Simulation summary

Compound, Symmetry, Case, Functional, Volume [Å³/atom]
MgPtNiIn, F-43m, +2% uniaxial strain along [111], r2SCAN meta-GGA, 15.8
AlB₅N₆, P3m1, (101̄0) in-plane biaxial strain of -2.4%, PET-MAD-S 1.6 (machine-learned potential), 6.4